| Crystal | Case | Method | Remark | Result |
|---|---|---|---|---|
| α-Al2O3 | O vacancy paired with a Si atom occupying an Al lattice site, charge -2, spin 1/2, about C1 symmetry, nucleus: O with 4 Al at 1.84 to 2.16 Å, 3.29 Å from the atom with the most spin | PBEsol on HSE06 geometries | - | isotropic ¹⁷O hyperfine constant A_iso -31.0 MHz; ¹⁷O dipolar hyperfine coupling T (A∥ = a_iso + 2T) -2.76 MHz; electric quadrupole interaction constant eQV_zz/h of O-17 2.13 MHz; ∫(ρ↑ − ρ↓) dV over the atom's Voronoi cell 0.028 electrons |
| otherwise H-covered 4H-SiC(000-1) with bilayer steps | reaction GeH4(g) → GeH3* + H* (dissociative adsorption; GeH3 goes to the C atom and H to the Si atom) at an atom of a step's edge and a top atom bonded to it (bare Si and bare C), 2.62 nm² cell | transition-state theory on HSE06-D3(BJ)//r²SCAN+rVV10 | r2SCAN+rVV10 missed its lab check on barriers | log rate (base 10, s⁻¹ per free site) with the gas at 1 Torr as the initial state, at 1100 °C 3.1; log rate (base 10, s⁻¹ per free site) with the gas at 1 Torr as the initial state, at 1350 °C 3.2; log rate (base 10, s⁻¹ per free site) with the gas at 1 Torr as the initial state, at 1600 °C 3.2; log10 of the rate coefficient in s⁻¹ for crossing the barrier out of the adsorbed state at 1100 °C 10.5; log10 of the rate coefficient in s⁻¹ for crossing the barrier out of the adsorbed state at 1350 °C 10.7 |